Calculated properties

| Compound | Space group | Case | Theory | Displacement of C from the lattice site in charge state -1 [Å] |
|---|---|---|---|---|
| zinc-blende ZnSe | F-43m | C on Zn's site | r2SCAN | 2.80 |